Crystal; Symmetry; System; Theory; Remark; Result
clean (101)-oriented anatase-type TiO₂ surface; -; "Si atom (in SiH2; bonded to 2 H, and to 2 O of the surface) of the adsorbed product of the step SiH3* → SiH2* + H* (earlier: SiH3(NiPr2) dissociates at its bond to NiPr2), surface coverage 0.86 nm⁻²"; HSE06 ΔSCF on r2SCAN+rVV10 geometries; "not checked against measurements; the product may have lower forms"; core-level Si 2p3/2 binding-energy shift (relative to Si bonded to 3 H and N in gaseous SiH3(NiPr2)) 0.67 eV
tetragonal InAlP₂; P-4m2; Mg_Al; r2SCAN meta-GGA; -; "Bader charge of the Mg atom (defect charge 0) 1.62 e; Bader charge of the Mg atom (defect charge -1) 1.62 e"
zinc-blende CdTe; F-43m; Ta on Cd's site, with the pure elements as reservoirs; r2SCAN+rVV10 with HSE06 band edges; not checked against measurements; "formation energy with Fermi level in mid gap 2.37 eV; most stable charge with Fermi level in mid gap 1 e"
MoO₂Br₂* dissociation to MoO₂Br* + Br* over Br-precovered (6.5 nm⁻²), Si-terminated tetragonal MoSi₂(112); -; simulation cell of 1.24 nm² in the surface plane; harmonic transition-state theory on rev-vdW-DF2; "this method missed its lab check on clean surfaces' barriers; the layer has a lower arrangement that the search missed; the surface itself rearranges; no saddle, and the path may rise further; may be too fast, as any rise to the separated fragments isn't counted"; log10 of the reaction probability per collision from the gas (300 °C, if the layer doesn't block it) 0.0